Simulation summary

* Ni2Ru3 (R-3m): PBEsol near-Fermi-level density of states (DOS, window half-width ≈ 0.2 eV) 1.468 states/eV per atom, G_Hill 135.3 GPa, modulus of elasticity (Hill average) 350.9 GPa, elastic stiffness c11 498.7 GPa, elastic stiffness c12 233.0 GPa, elastic stiffness c13 146.2 GPa
* AgBaGaZn2 (Imm2): PBEsol near-Fermi-level density of states (DOS, window half-width ≈ 0.2 eV) 0.502 states/eV per atom, G_Hill 16.92 GPa, modulus of elasticity (Hill average) 46.01 GPa, Hill-averaged Poisson ratio 0.360, longitudinal sound velocity vl (polycrystalline) 3.371 km s⁻¹, polycrystalline shear wave velocity 1.579 km s⁻¹
* LiPtTi4 (P4/mmm), biaxially strained by -0.8% in the (110) plane: r2SCAN near-Fermi-level density of states (DOS, window half-width ≈ 0.2 eV) 0.534 states/eV per atom, strain-induced change in total energy 0.880 meV/atom, mean in-plane stress σ∥ (positive = tensile) -1.127 GPa
* Ir2Pt (I4/mmm): r²SCAN+SOC near-Fermi-level density of states (DOS, window half-width ≈ 0.2 eV) 1.179 states/eV per atom, average vF 4.510 10⁵ m/s
* InIr2Y2 (Immm), biaxially strained by -3% in the (100) plane: SCAN near-Fermi-level density of states (DOS, window half-width ≈ 0.2 eV) 0.669 states/eV per atom
* Ta3Cr (P4/mmm), -2% biaxial strain in the (100) plane: MS1 near-Fermi-level density of states (DOS, window half-width ≈ 0.2 eV) 1.070 states/eV per atom, average vF 4.941 10⁵ m/s, strain-induced change in total energy 10.68 meV/atom, mean in-plane stress σ∥ (positive = tensile) -5.478 GPa
* CuPdRhTi (Pmmm), fixed ZrRhPdCu cell: HSE06 near-Fermi-level density of states (DOS, window half-width ≈ 0.2 eV) 0.236 states/eV per atom, average vF 3.769 10⁵ m/s
* Cl5Cs2FKPd (Cm): PBEsol (remark: doubtful: the average over energy may be far from the value at the Fermi level itself, and can even change the other way) near-Fermi-level density of states (DOS, window half-width ≈ 0.2 eV) 0.503 states/eV per atom
* MoPt2-type Pt2V, +2% biaxial strain parallel to (001), zero out-of-plane strain: r2SCAN near-Fermi-level density of states (DOS, window half-width ≈ 0.2 eV) 0.707 states/eV per atom, average vF 4.580 10⁵ m/s, strain-induced change in total energy 21.72 meV/atom, mean in-plane stress σ∥ (positive = tensile) 11.36 GPa
* SrZn2Ga3 (P6/mmm): PBEsol near-Fermi-level density of states (DOS, window half-width ≈ 0.2 eV) 0.344 states/eV per atom, G_Hill 24.94 GPa, modulus of elasticity (Hill average) 65.50 GPa, elastic stiffness c11 91.26 GPa, elastic stiffness c12 35.74 GPa, elastic stiffness c13 38.53 GPa
* PdRu3Y4 (P4/mmm): HSE06 near-Fermi-level density of states (DOS, window half-width ≈ 0.2 eV) 0.460 states/eV per atom, G_Hill 51.24 GPa, modulus of elasticity (Hill average) 133.7 GPa, elastic stiffness c11 180.1 GPa, elastic stiffness c12 95.00 GPa, elastic stiffness c13 67.33 GPa
* F6MoSr (C2/m), biaxially strained by +0.75% in the (100) plane: PBEsol near-Fermi-level density of states (DOS, window half-width ≈ 0.2 eV) 0.872 states/eV per atom, electron spin polarization in an energy window around EF 100 %, highest spin moment of any atom 1.643 μB, strain-induced change in total energy 0.267 meV/atom, mean in-plane stress σ∥ (positive = tensile) 0.772 GPa